tetragonal tantalum trialuminide (Al3Ta) in I4/mmm, Ta-rich by 0.2 at.%, D0_22 phase
functional: RPBE + transition-state theory with r2SCAN vibrations
remark: the same calculation in r2SCAN missed its lab check on diffusion in compounds; a lower path may exist
Arrhenius activation energy at 300 °C of the net-transport (not tracer) diffusivity of Ta (in the basal plane): 2.15 eV
log10 of the net-transport (not tracer) diffusivity of Ta in cm²/s at 100 °C (in the basal plane): -33.6
log10 of the net-transport (not tracer) diffusivity of Ta in cm²/s at 300 °C (in the basal plane): -23.5
log10 of the net-transport (not tracer) diffusivity of Ta in cm²/s at 400 °C (in the basal plane): -20.7